Simulation summary

Within ωB97M-V//r2SCAN+rVV10, the reaction O-H* + HfCl4 → O-HfCl3* + HCl at a full inhibitor layer of HCOOH (bound by HCOOH + OH* → CHO2* + H2O; 4.1 per nm²), less one molecule per cell, on OH-terminated amorphous SiO₂ (4.1 OH nm⁻²) (1.45 nm² cell) (remark: not checked against measurements; one patch of a glass that a learned potential made; the slab has a lower form) is found to have an ETS − E(separated reactants) of -0.65 eV, a reaction barrier from the adsorbed state of 0.60 eV, an ETS(inhibited) − ETS(uninhibited), each at its best site of 0.07 eV, a reaction energy to the adsorbed products, relative to the separated reactants of -1.00 eV and a reaction energy from the separated reactants to the separated products of -0.61 eV. The reaction Si-O + H2O → Si-OH + H-O of one molecule with one Si-O bond in x = 1.5 composition of a-SiOₓ modeled by Si₄₄O₆₆ (at one 1.65 Å bond picked for a low transition state, with the attacked Si bonded to 3 O and 1 Si, and the leaving O to 2 Si at an angle of 121° to the bond, with the molecule beside it, before it reacts) was studied in r2SCAN+rVV10 (remark: the glass is a bond-switching model), where its Si–O distance for the scissile bond (attacked to departing atom) equals 1.66 Å, its Si–O_mol distance at the attacked Si equals 2.53 Å, its separation of the migrating hydrogen from the molecule-derived oxygen equals 0.97 Å and its internuclear distance r from the migrating H to the leaving-group O equals 2.36 Å. Within HSE06 on r2SCAN geometries, H on N's site at the perfect basal screw dislocation in GaN in P63mc (Burgers vector 1/3⟨11-20⟩, line along ⟨11-20⟩, core structure: shuffle set, in the middle of a six-membered ring, one defect per 12.7 Å of line) (remark: the same calculation in r2SCAN missed its lab check in Si) is found to have a defect–dislocation binding energy at EF = EV + 0.16 eV, positive for attraction of 1.77 eV and a defect–dislocation binding energy at EF = EV + 2.98 eV, positive for attraction of 2.78 eV. Within r2SCAN + T-matrix and Boltzmann transport, a substitutional Ta impurity (Ta_Si) in diamond cubic elemental silicon in Fd3̄m (charge -1, 2 unpaired electrons, no free-carrier scattering, 1e20 defects/cm³) (remark: this method missed its lab check on dopants that give free carriers; leaves out scattering by the defect's spin or reorientation) is found to have a lattice thermal conductivity κL at 200 K of 69.6 W/(m·K), a lattice thermal conductivity κL at 400 K of 44.3 W/(m·K) and a lattice thermal conductivity κL at 600 K of 33.4 W/(m·K). cyclo[CCCHCHCHCH]* on Al-terminated RuAl(100) was studied in r2SCAN+rVV10//rev-vdW-DF2 (remark: the same calculation in rev-vdW-DF2 missed its lab check), where its ΔE_form (ref. CH₄(g) and H₂(g)) equals 7.78 eV. Within DFT (r2SCAN), an interstitial O atom (Oᵢ) in 4H-carborundum (in its lowest form at each charge) (remark: not checked against measurements) is found to have a (+1/0) charge transition level above the VBM of 0.12 eV, a pressure coefficient of the (+1/0) charge transition level with respect to the valence band edge of -1 meV/GPa and a shift per unit pressure of the (+1/0) trap depth measured from the conduction band edge, EC − ET of 3 meV/GPa. Within r2SCAN on r2SCAN+rVV10 geometries, a surface Ru atom (bonded to H and 9 Ru; level with the adsorbate-free surface's top heavy atom; one of 4 alike) beside reacted H2Se (split into Se (on Ru) and 2 × H (on Ru)) on Ru(0001) (clean surface) (coverage 0.99 per nm²) (remark: other products may be lower) is found to have a Ru Bader charge (ground state) of 0.02 e and an atoms-in-molecules (AIM) charge on Ru with the core vacancy present and its charge counted of -0.26 e. Within r2SCAN+rVV10, the reaction N-[C4H8O]* + Hf(OtBu)4 → N-Hf(OtBu)3* + [C4H8O]OtBu* (Hf(OtBu)4 = tetrakis(tert-butoxo)hafnium) at a full inhibitor layer of butanal (bound by butanal → C4H8O*; 0.9 per nm²) on a-Si₃N₄ with 4.3 NH₂/nm² and 4.3 NH/nm² (1.16 nm² cell) (remark: an unconfirmed saddle; one patch of a glass that a learned potential made; the slab has a lower form) is found to have a QTAIM charge of the reacting N atom at the transition state of -1.78 e, a QTAIM charge of the reacting C atom at the transition state of 0.88 e, a QTAIM charge of the reacting Hf atom at the transition state of 2.68 e and a QTAIM charge of the reacting O atom at the transition state of -1.22 e. Within harmonic transition-state theory on rev-vdW-DF2, the reaction Ni(tmeda)(C2H4)Cl* → Ni(tmeda)Cl* + C2H4* on Al/Ni-terminated NiAl(110) (tmeda: tetramethylethylenediamine) (remark: this method missed its lab check on barriers; a bond is so stretched that an adsorbate may be little more than its pieces; only an estimate, as no saddle converged) is found to have a 200 °C forward rate constant, log10(k/s⁻¹) of 12.8, a 300 °C forward rate constant, log10(k/s⁻¹) of 13.0 and a 400 °C forward rate constant, log10(k/s⁻¹) of 13.1. Within RPBE-D3//r2SCAN+rVV10, ZnEt2 adsorbed on bare InP(110) (coverage 0.68 per nm², intact) (remark: the same calculation in r2SCAN+rVV10 missed its lab check) is found to have an electronic adsorption energy ΔE_ads, exothermic negative of -0.80 eV. adsorbed AlF on Mo(111) was studied in detailed balance with unit sticking on rev-vdW-DF2 (remark: this method missed its lab check on binding energies), where its log10(kd/s⁻¹) for desorption at 200 °C equals -16.0, its log10(kd/s⁻¹) for desorption at 300 °C equals -10.4 and its log10(kd/s⁻¹) for desorption at 400 °C equals -6.5. Within DFT (LDA), Zn/Ti co-substituted wurtzite Al₀.₆₇Sc₀.₃₃N with cation-site fractions of 4.17% Zn and 4.17% Ti (stress-free, one quasi-random Al28Sc16Ti2Zn2N48 cell, uniform polarization reversal through the layered hexagonal structure) (remark: not checked against measurements) is found to have a total energy change on polarization reversal with the dopant configuration frozen of 6.9 meV per formula unit and a Ps along c (ΔP/2) of 104.6 μC/cm². the reaction IrO(MeCp)* → Ir(MeCp)* + O* on Ir(111) was studied in harmonic transition-state theory on optB88-vdW//rev-vdW-DF2 (remark: the same calculation in rev-vdW-DF2 missed its lab check on barriers), where its 200 °C forward rate constant, log10(k/s⁻¹) equals 9.2, its 300 °C forward rate constant, log10(k/s⁻¹) equals 10.1, its 400 °C forward rate constant, log10(k/s⁻¹) equals 10.7 and its log10 kb (s⁻¹ per site, unit coverages) at 300 °C equals 6.0. gaseous CH2Cl2 (name: dichloromethane) was studied in CCSD(T)//ωB97X-D3(BJ) (remark: not checked against measurements), where its AEA (anion consists of loosely bound fragments) equals 0.60 eV and its anion vertical detachment energy (anion consists of loosely bound fragments) equals 3.96 eV. Within DFT (PBEsol), P on Sn's site in rutile SnO2 in P42/mnm (charge +1) is found to have a d(P–O) for the 4 closest O atoms of 1.77 Å, a P–O bond-stretching stiffness for each of the 4 O atoms closest to P of 1.4 eV/Å², a 5th to 6th shortest P–O interatomic distance of 1.82 Å and a k_stretch(P–O) for the 5th–6th nearest O of -1.2 eV/Å². Within transition-state theory on PBEsol with r2SCAN+rVV10's prefactor, a single Co adatom on monolayer WS2 (remark: the same calculation in r2SCAN+rVV10 missed its lab check on barriers) is found to have a surface-diffusion hop rate per path, lowest-barrier direction, 25 °C of 8.6e-05 s⁻¹, a surface-diffusion hop rate per path, lowest-barrier direction, 100 °C of 0.20 s⁻¹, a surface-diffusion hop rate per path, lowest-barrier direction, 250 °C of 1400 s⁻¹ and a surface-diffusion hop rate per path, lowest-barrier direction, 400 °C of 180000 s⁻¹. Within HSE06-D3(BJ)//r2SCAN+rVV10, MoCl5 adsorbed on a full inhibitor layer of aniline (bound by aniline + OH* → C6H6N* + H2O; 4.5 per nm²) on OH-terminated amorphous Al₂O₃ (7.2 OH nm⁻²) (1.11 nm² cell) (remark: not checked against measurements; its electronic state is in doubt; one patch of a glass that a learned potential made; the slab has a lower form) is found to have an energy of molecular adsorption, with negative values meaning bound of -0.61 eV. A Ga atom (bonded to 4 O; 3.27 Å from the defect) at an O vacancy holding one H (charge -1; as H on metal; the missing O was bonded to 1 Ga and 3 Zn; nearest metals Zn at 2.0 Å, Ga at 2.2 Å, Zn at 2.5 Å, Zn at 2.5 Å and Zn at 2.7 Å) in amorphous InGaZnO4 of low density (5.53 g/cm³) was studied in DFT (r2SCAN) (remark: not checked against measurements; a learned potential made the glass; it may ionize in a larger cell; metals trap two of the electrons, and in HSE06 such forms are almost never as stable as charge +1; without the cell's charged background, about 0.2 eV higher per unit of positive charge; with the core hole its sign may differ), where its initial-state Ga 1s binding energy relative to the average for gallium in the defect-free film equals 0.39 eV and its Ga 1s binding energy shift without final-state effects, relative to the same atom in the absence of the defect equals 0.39 eV. Within rev-vdW-DF2//r2SCAN+rVV10, H₂S on clean monoclinic ZrO₂(1̄11) (coverage 0.75 per nm², reacted: split into SH (on Zr) and H (on O), 1 S-H bond opened) (remark: not checked against measurements; other products may be lower) is found to have an energy change on reactive adsorption of the gas-phase molecule (negative if exothermic) of -1.28 eV. Within RPBE + a wind-force scattering model, the hop of a host Au atom into an adjacent Au vacancy in gold dialuminide in Fm3̄m (4.25 Å jump with fractional vector 0, 0.5, 0.5) (remark: the same calculation in r2SCAN missed its lab check) is found to have a K (= Z*w·ρ, j ∥ jump direction, negative along the electron flow) of -243 μΩ cm. The reaction O-GaEt2* + H2O → O-GaEt(OH)* + C2H6 (co-reactant's ligand exchange; following O-H* + GaEt3 → O-GaEt2* + C2H6; the grafted Ga is bonded to one O and one OH of the surface) on hydroxyl-covered β-Ga₂O₃(010) surface bearing 5.8 terminal and 5.8 bridging OH groups nm⁻² (1.37 nm² cell) was studied in HSE06-D3(BJ)//r2SCAN+rVV10 (remark: not checked against measurements), where its adsorption energy prior to reaction, negative for binding equals -0.77 eV, its reaction energy from separated reactants to separated products equals -1.03 eV, its reaction energy from separated reactants to separated products, best site found equals -1.62 eV, its reaction energy from separated reactants to adsorbed products, before desorption equals -1.22 eV and its energy required to desorb the gaseous product equals 0.19 eV. Within PBE0-D3(BJ) on r2SCAN+rVV10 geometries, one Ar atom in glassy HfSiO₄ (at one cell's bottleneck, in a ring of 4 Hf, 2 Si and 6 O atoms, centred 2.01 Å from the nearest atom of the undisturbed glass, closest contact Ar to O 2.61 Å) (remark: not checked against measurements; a learned potential made the glass; the top is approximate, as no saddle converged) is found to have a bottleneck energy of the easiest permeation path through the glass, relative to the permeant in vacuum of 1.55 eV and a diffusion activation energy ED (maximum along the most favourable pathway through the glass, measured from the most stable site) of 1.85 eV. A Nb atom (bonded to 4 N) of gaseous (tert-butylimido)tris(diethylamido)niobium (Nb(NtBu)(NEt2)3) (isolated molecule) was studied in r2SCAN on r2SCAN+rVV10 geometries, where its Nb Bader charge (ground state) equals 2.32 e and its atoms-in-molecules (AIM) charge on Nb with the core vacancy present and its charge counted equals 2.09 e. Within harmonic transition-state theory on rev-vdW-DF2, the reaction RhCl(PF3)2* + AlI3* → Rh(PF3)2* + AlClI3* on Al/Rh-terminated RhAl(110) (remark: this method missed its lab check on barriers; only an estimate, as no saddle converged; further bonds break past the saddle) is found to have a log10 k_fwd (s⁻¹ per site, unit coverages) at 200 °C of 8.9, a log10 k_fwd (s⁻¹ per site, unit coverages) at 300 °C of 9.5, a log10 k_fwd (s⁻¹ per site, unit coverages) at 400 °C of 9.9 and a log10 kb (s⁻¹ per site, unit coverages) at 300 °C of 5.9. Within r2SCAN+rVV10//rev-vdW-DF2, the surface reaction Mo(NH)Cl₄(ads) → MoNCl₄(ads) + H(ads) on the Mo/N-terminated (001) plane of β-Mo₂N (remark: the same calculation in rev-vdW-DF2 missed its lab check; only an estimate, as no saddle converged; further bonds break past the saddle) is found to have a barrier height from the adsorbed reactant to the transition state of 1.78 eV. Within r2SCAN+rVV10, the band of the O-H stretch of hydrogen-bonded OH bonded to two Hf (the higher in wavenumber of 2 such; one mode per cell) at the reacting site after the step O-H* + SiMe3(NMe2) → O-SiMe3* + HNMe2 on hydroxylated m-HfO₂(001) surface at a bridging OH coverage of 7.6 nm⁻² (1.1 nm² cell) (remark: such values missed their lab check in r2SCAN+rVV10; the product may have lower forms) is found to have a vibrational frequency in the harmonic approximation of 3340 cm⁻¹ and a harmonic band position after H → D exchange of 2433 cm⁻¹. the rock-salt phase of GaN containing 8.33 at.% Zn (cation basis) and 8.33 at.% O (anion basis) (stress-free, one quasi-random Ga44Zn4N44O4 cell) was studied in DFT (PBEsol) (remark: the same calculation in r2SCAN+rVV10 missed its lab check), where its relative energy (wurtzite phase = 0) equals 781.2 meV per formula unit. The reaction Si-O + H2O → Si-OH + H-O of one molecule with one Si-O bond in glassy MgSiO₃ (at one 1.61 Å bond picked as typical, with the attacked Si bonded to 4 O, and the leaving O to 1 Si and 3 Mg at angles of 82°, 99° and 113° to the bond) was studied in r2SCAN+rVV10 (remark: a learned potential made the glass; other bonds change too), where its change in zero-point energy on forming the prereaction complex from the gas-phase molecule and the empty glass equals 0.12 eV. Within HSE06 ΔSCF on r2SCAN geometries, the C–vacancy complex (C_N–Va_N) in boron nitride in F4̄3m (charge +2, atom: C with 4 B at 1.48 to 1.64 Å, part of the defect) (remark: such values missed their lab check) is found to have a C 1s XPS chemical shift vs. C on the N site (q = -1) of 2.53 eV. Within HSE06 (relaxed in HSE06), the O-site N dopant in amorphous InGaZnO (In/Ga/Zn = 1/3/2) (at an O site originally bonded to Ga at 1.79 Å, Zn at 1.94 Å, Zn at 2.10 Å, In at 2.41 Å, Fermi level at the conduction band minimum, against ½N2 and ½O2) (remark: a learned potential made the glass; not checked against measurements, and a related check on crystals missed; one site in one model; includes a lasting rearrangement of the glass) is found to have a formation energy at charge +1 of 5.73 eV. Within ωB97X-D3(BJ), the gas-phase reaction WF6 + cyclo[NHSiH2NHSiH2] → W(NHSiH2NHSiH2F)F5 (second reactant: a molecular model of a silazane ring of two Si; surface modeled: silicon nitride) (remark: a structure keeps a stray imaginary mode) is found to have a S(products) − S(reactants) at 298 K and 1 bar of -129.6 J/(mol K) and a zero-point energy correction to the reaction enthalpy of 5.6 kJ/mol. Within HSE06 on r2SCAN+rVV10 geometries, P21/c Hf₀.₅Zr₀.₅O₂ with 12.5% of the cations replaced by Gd, charge-balanced by O vacancies at 3.12% site concentration (stress-free, one quasi-random Hf14Zr14Gd4O62 cell) (remark: not checked against measurements) is found to have an E − E_Pca2_1 of -36.4 meV per formula unit.